At the r2SCAN+SOC level, TiF3 in Pm-3m shows a total magnetic moment per atom of 0.2 μB per atom.
At the HSE level, Mg3SnS4 in P4/mmm shows a formation energy of -1.2 eV per atom.
According to GGA-PBEsol, ScPtCo4 in F-43m has a bulk modulus B0 of 203 GPa.
According to HSE, Ti2CO in R3m has a bulk modulus B0 of 247 GPa.
According to PET-OMAD-S (machine-learned potential), Mg3Ir2RhGa3 in P-62m has a cell volume per atom of 15 Å^3/atom.
According to PET-OMat-S (machine-learned potential), CaSnAs2 in I-42d has a softest optical mode frequency at q = 0 (negative if unstable) of 57.93 cm⁻¹.
At the GGA-PBEsol level, HfAl2Mn3 in P4/mmm (strained +5.4% in shear between [100] and [001]) shows a total magnetic moment per atom of 0.8 μB per atom.
According to r²SCAN, MgB2GeO6 in R-3 (remark: without LO-TO splitting) has a highest-frequency Γ mode without LO–TO splitting of 1251 cm⁻¹.
According to r²SCAN, Ca2Pb3O8 in C2/m (at a pressure of 10 GPa) (remark: without LO-TO splitting) has a highest-frequency Γ mode without LO–TO splitting of 604 cm⁻¹.
At the optB88-vdW level, LiGaSeS in I2_12_12_1 (under biaxial strain of +1.5% in the (001) plane) shows a computed band gap Eg of 2.2 eV.
At the EAM (force field) level, Fe5Al2 in R-3m (remark: without LO-TO splitting) shows a highest-frequency Γ mode without LO–TO splitting of 353 cm⁻¹.
At the Tersoff (force field) level, SiGe in R-3m (+3% biaxial strain in the (11-20) plane, other dimensions held) shows a softest optical mode frequency at q = 0 (negative if unstable) of 83.28 cm⁻¹.
At the GGA-PBEsol level, SrZrPt2Zn2 in P-3m1 shows a mean density of states in a window of roughly ±0.2 eV centred on EF of 0.682 states/eV per atom, an unscreened plasma energy averaged over polarisation directions of 4.580 eV, an in-plane Drude plasma frequency of 5.308 eV, a Drude plasma energy ħω_p along the c axis of 2.566 eV, a bulk resistivity × MFP, directional mean of 12.35 10⁻¹⁶ Ω m² and a ρλ figure of merit for basal-plane transport of 9.611 10⁻¹⁶ Ω m².
At the r²SCAN level, ordered In2CS0.5Se0.5 in I-4 shows a cell volume per atom of 21 Å^3/atom.
At the HSE12s level, Ta3In in P4/mmm shows a computed band gap Eg of 0.0 eV.
At the HSE level, chalcopyrite copper thiogallate shows a computed band gap Eg of 2.2 eV. Measurements on it find a band gap of 2.43 eV (chalcopyrite, direct).